HSE06-D3(BJ)//r2SCAN+rVV10 run on dried amorphous SiO2, with strained, exposed Si and 1.4 free OH per nm², reaction PCl3 → PCl2* + Cl* (opening one of the surface's Si-O bonds), 1.45 nm² cell (remark: not checked against measurements; one patch of a glass that a learned potential made; the slab has a lower form) finished: ΔE_rxn (separated reactants → adsorbed products) = -1.87 eV